DFT (r2SCAN) run on V2Rh6Pt [C2/m] finished: n(V 3d) per atom summed over filled states = 3.7, E_F-referenced center of mass of the occupied V 3d partial DOS = -2.22 eV, n(Rh 4d) per atom summed over filled states = 8.2, E_F-referenced center of mass of the occupied Rh 4d partial DOS = -3.08 eV, n(Pt 5d) per atom summed over filled states = 8.8, E_F-referenced center of mass of the occupied Pt 5d partial DOS = -4.19 eV